[r2SCAN] Al2Sc5N7 [R-3m, #166]: frequency of the lowest Γ-point optical mode (negative values denote imaginary frequencies) = 93.83 cm⁻¹, average lattice thermal conductivity at 300 K = 18.74 W/mK, κ_L perpendicular to c at 300 K = 18.89 W/mK, c-axis lattice thermal conductivity at 300 K = 18.45 W/mK, average κ_L at 300 K (isotopically pure) = 18.75 W/mK